Computed values

[r²SCANh] monoclinic Sn₈MoO₁₂(SO₄)₇ [C2]: calculated E_gap = 4.5 eV
[DFT (PBEsol)] Ti3AlC2 [P63/mmc], neutral C vacancy: change in total supercell magnetisation on introducing a vacancy = 0.00 Bohr magnetons
[RPA on RPBE's orbitals, for r²SCAN+rVV10's lowest face] tetragonal CuTlAs [P4/nmm]: surface energy γ (RPA) = 0.26 J/m2
[r2SCAN meta-GGA] rhombohedral SrCeN₂ [R-3m]: mass density = 6.19 g/cm3, decomposition energy ΔEd (compound minus competing phases) = -115 meV atom⁻¹, atomization energy per atom = 5.24 eV atom⁻¹
[r2SCAN meta-GGA] orthorhombic Ca₃Ir [Pnma], neutral Ir-site vacancy (V_Ir), Ir-rich limit: energy of formation = 1.4 eV
[r2SCAN meta-GGA] Re2Al [I4/mmm]: modulus of elasticity in shear = 154 GPa, Young's modulus (Y) = 389 GPa
[r2SCAN meta-GGA] tetragonal MgPdZn₂ [I4/mmm]: formation energy = -0.4 eV atom⁻¹
[the study of a defect (r²SCAN+rVV10, against HSE06's band edges)] 2H-WS2 [P63/mmc], Sb on S's site: mid-gap defect formation energy in the most favourable chemical-potential limit = 0.98 eV